First-principles data

At the r2SCAN level, a Ga atom (bonded to 5 O; 3.76 Å from the defect) at an O vacancy holding one H (charge -1; as H on metal; the missing O was bonded to 3 Ga; nearest metals Ga at 1.7 Å, Ga at 1.8 Å, Ga at 2.2 Å, In at 3.2 Å and Ga at 3.4 Å) in a-In-Ga-O (cation ratio In:Ga = 1:5) (remark: not checked against measurements; a learned potential made the glass; metals trap two of the electrons, and in HSE06 such forms are almost never as stable as charge +1; without the cell's charged background, about 0.2 eV higher per unit of positive charge; with the core hole its sign may differ) shows a Ga 1s binding energy shift in the initial-state approximation, relative to the Ga mean in the pristine film of -0.31 eV and a change in the atom's initial-state Ga 1s binding energy on introducing the defect of -0.09 eV.
According to r2SCAN, a Ga atom (bonded to 5 O; 3.25 Å from the defect) at interstitial H (charge -1; as H on metal; nearest metals Ga at 1.7 Å, In at 2.1 Å, In at 2.1 Å, In at 2.9 Å and Ga at 3.2 Å) in amorphous In-Ga-Zn-O (In:Ga:Zn = 3:2:1) (remark: not checked against measurements; a learned potential made the glass; usually not the lowest form at this charge; without the cell's charged background, about 0.2 eV higher per unit of positive charge; with the core hole its sign may differ) has a Ga 1s binding energy shift in the initial-state approximation, relative to the Ga mean in the pristine film of -0.09 eV and a change in the atom's initial-state Ga 1s binding energy on introducing the defect of -0.28 eV.
At the r2SCAN level, a Ga atom (bonded to 6 O; 3.01 Å from the defect) at an O vacancy holding one H (charge -1; as H on metal; the missing O was bonded to 3 Ga; nearest metals Ga at 1.9 Å, Ga at 2.0 Å, Ga at 2.2 Å, Ga at 3.0 Å and Ga at 3.2 Å) in Ga₂O₃ with an amorphous structure (remark: not checked against measurements; a learned potential made the glass; metals trap two of the electrons; without the cell's charged background, about 0.2 eV higher per unit of positive charge; with the core hole its sign may differ) shows a Ga 1s binding energy shift in the initial-state approximation, relative to the Ga mean in the pristine film of -0.17 eV and a change in the atom's initial-state Ga 1s binding energy on introducing the defect of 0.15 eV.
At the r2SCAN level, a Ga atom (bonded to 6 O; to 5 O without the defect; 3.96 Å from the defect) at interstitial H (charge -1; as H on metal; nearest metals Ga at 1.6 Å, Ga at 2.3 Å, Ga at 2.6 Å, Ga at 3.0 Å and Ga at 3.2 Å) in amorphous Ga-Zn oxide (Ga:Zn = 5:1) (remark: not checked against measurements; a learned potential made the glass; usually not the lowest form at this charge; without the cell's charged background, about 0.2 eV higher per unit of positive charge; with the core hole its sign may differ) shows a Ga 1s binding energy shift in the initial-state approximation, relative to the Ga mean in the pristine film of -0.18 eV and a change in the atom's initial-state Ga 1s binding energy on introducing the defect of -0.42 eV.